Calculated properties

compound, symmetry, theory, result
V3RhN, Pm-3m, r2SCAN, density 7.55 g/cm³; energy above competing phases 78 meV/atom; cohesive energy 5.60 eV/atom; states at Fermi level 0.66 per eV per atom
Cs₂(NO₃)(N₃), "P2₁, monoclinic", r2SCAN+rVV10, magnetic moment 0.00 μB per atom
Tl2SrF4, I4/mmm, rev-vdW-DF2, volume 20.4 Å³ per atom
Pd₅CdAs, "P4/mmm, tetragonal", r2SCAN, volume 16.1 Å³ per atom